Sr4In3Ge (space group Amm2) by r2SCAN => formation energy -0.61 eV/atom
monoclinic Ca₃PbTi₄O₁₂ (space group Pm) by HSE06 => formation energy -3.03 eV/atom
monoclinic La₄Bi₃Se (space group P2/c) by r2SCAN+rVV10 => formation energy -1.53 eV/atom
scheelite-type BaWO₄ by HSE06 => formation energy -2.69 eV/atom; vs expt.: formation enthalpy -407.7 kcal/mol, or -2.947 eV/atom (298 K)
orthorhombic LiHgPO₄ (space group Pnma) by r2SCANh => formation energy -1.92 eV/atom
chalcopyrite CuAlS₂ (space group I4̄2d) by r2SCAN+rVV10 => formation energy -0.98 eV/atom
rosiaite-type SrSb₂O₆ by r2SCAN => formation energy -2.08 eV/atom
Cs2LiNbS4 (space group Fddd) by r2SCAN+rVV10 => formation energy -1.48 eV/atom
orthorhombic ZnAlON (space group Pmc2₁) by r2SCANh => formation energy -1.72 eV/atom
rhombohedral CaHgO₂ (space group R3̄m) by r2SCAN0 => formation energy -1.89 eV/atom
orthorhombic MnNi₄ (space group Cmmm) by r2SCAN => formation energy -0.16 eV/atom
monoclinic CsCOF₃ (space group P2₁/c) by HSE06+D3 => formation energy -2.14 eV/atom
PbGa2Te4 (space group Cccm) by r2SCAN+rVV10 => formation energy -0.40 eV/atom
ZnGaAlO4 (space group Imma) by r2SCAN => formation energy -2.45 eV/atom
Ag5Ga (space group C2/m) by r2SCAN => formation energy 0.00 eV/atom
tetragonal Ag₂CdGeS₄ (space group I4̄) by r2SCAN+rVV10 => formation energy -0.43 eV/atom
monoclinic Cu₂FeO₂(BO₃) (space group P2₁/c) by r2SCAN+U => formation energy -1.57 eV/atom
Y2Co3 (space group Cmce), no spin by r2SCAN+rVV10 => formation energy 0.07 eV/atom
tetragonal Nd₂Mn₃FeSi₄ (space group P4̄m2) by r2SCAN => formation energy -0.60 eV/atom
tetragonal Mg₂RhAl₄Ge₂ (space group I4/mmm) by r2SCAN => formation energy -0.41 eV/atom
tetragonal MgBeSi₂Sb₄ (space group I4̄) by HSE06 => formation energy -0.01 eV/atom
monoclinic Zr₄N (space group P2/m) by r2SCAN => formation energy -0.80 eV/atom
Os2Al3 (space group I4/mmm) by r2SCAN+rVV10 => formation energy -0.53 eV/atom
hexagonal ScFe₃Si₂ (space group P6/mmm) by r2SCAN => formation energy -0.47 eV/atom
orthorhombic AlAsO₃ (space group Pnma) by r2SCAN+rVV10 => formation energy -2.13 eV/atom
orthorhombic NiRhGe (space group Pnma) by r2SCAN+rVV10 => formation energy -0.44 eV/atom
2H-NbSe₂ by r2SCAN => formation energy -1.01 eV/atom
orthorhombic Th₃C₂O (space group Immm) by r2SCAN => formation energy -1.34 eV/atom
LaRh2GeP (space group P4/nmm) by r2SCAN => formation energy -1.08 eV/atom
hexagonal Y₃Si₅ (space group P6̄2c) by r2SCAN => formation energy -0.72 eV/atom
rhombohedral AlCrO₃ (space group R3̄) by r2SCAN+U => formation energy -2.87 eV/atom
rhombohedral La₄Ti₃O₁₂ (space group R3̄) by r2SCAN => formation energy -3.66 eV/atom